When the conversion of gaseous RhH(PF3)4 + 9/2 O3 into solid rhodium and the gaseous by-products 4 POF3 + 9/2 O2 + 1/2 H2O is calculated with ωB97M(2) with measured sublimation enthalpies (remark: the same calculation in ωB97M-V missed its lab check), the reaction enthalpy at 298 K is -19.28 eV.
When a defect pair of a substitutional C impurity at the B site and the B vacancy in hexagonal boron nitride (at the measured lattice, charge -1, spin 1/2, about Cs symmetry, nucleus: B with 3 N at 1.39 to 1.50 Å, 1.39 Å from the atom with the most spin) is calculated with r2SCAN on HSE06 geometries (remark: in a test radical the isotropic part was over 25% off the all-electron value), the isotropic ¹¹B hyperfine coupling a is 1.45 MHz and the axial ¹¹B hyperfine coupling b (A∥ = a + 2b) is 5.38 MHz.